First-principles data

At the r2SCAN+rVV10 level, the SrO-terminated (001) surface of tetragonal SrTiO₃, bare before adsorbing 9.9 HCl per nm² (A = 1.21 nm² per surface cell) (remark: a rebuilt layer, which a real surface needn't reach; from a provisional projection) shows a mean ICOHP of the intact back bonds to Sr, Ti before the modification (surface O bonded to 1 H of the added atoms) of -2.69 eV and a mean ICOHP of the intact back bonds to Sr, Ti after the modification (surface O bonded to 1 H of the added atoms) of -2.00 eV.